Computed values

compound  system  method  remark  result
decomposition of surface-bound CH₃CHCH₂ to surface-bound CH₂CHCH₂ and H on Ir(211) with 7.3 coadsorbed CO per nm²  slab area 1.09 × 10⁻¹⁴ cm² per cell  r²SCAN+rVV10//rev-vdW-DF2  the same calculation in rev-vdW-DF2 missed its lab check on clean surfaces' barriers; the layer rearranges into a higher form than its reference, and a lower one may exist; the layer has a lower arrangement that the search missed; the barrier may be too high, as the path starts above the reactants' lowest state  forward activation barrier from the adsorbed reactant 0.35 eV
reaction RhCp(CO)2* → Rh(cyclo[CCHCHCHCH])(CO)2* + H* on Rh(100)  -  rev-vdW-DF2  this method missed its lab check; an adsorbate's ring lies on the surface, and has nearly left its metal  forward activation barrier from the adsorbed reactant 0.50 eV
decomposition of surface-bound MoCl₄ to surface-bound MoCl₃ and Cl on Mo(110) with 3.6 coadsorbed C₂H₅ per nm²  slab area 1.12 × 10⁻¹⁴ cm² per cell  optB88-vdW//rev-vdW-DF2  the same calculation in rev-vdW-DF2 missed its lab check on clean surfaces' barriers; it may split as it lands; further bonds break past the saddle  forward activation barrier from the adsorbed reactant 0.11 eV
reaction Ru(acac)2(CO)₂* → Ru(CH₃C(O)CHC(CH₂)O)(acac)(CO)₂* + H* on Ru(0001) precovered with 3.8 NH per nm²  1.59 nm² cell, acac: acetylacetonate  optB88-vdW//rev-vdW-DF2  the same calculation in rev-vdW-DF2 missed its lab check on clean surfaces' barriers  forward activation barrier from the adsorbed reactant 0.23 eV; transition-state energy relative to that on the clean surface, both referenced to the gas phase 0.65 eV